Q: What does BEEF-vdW give for the hexagonal Cu₆La₂Sr (101̄0) surface (P6/mmm, #191) (12.8 Å film) (remark: doubtful: it includes the strain energy of another functional's geometry)?
A: The γ_surf is 1.06 J/m².

Q: What does r2SCAN+SOC give for the orthorhombic Tl₂KBr₃ (010) surface (Immm, #71) (16.4 Å film) (remark: doubtful: it includes the strain energy of another functional's geometry)?
A: The γ_surf is 0.11 J/m².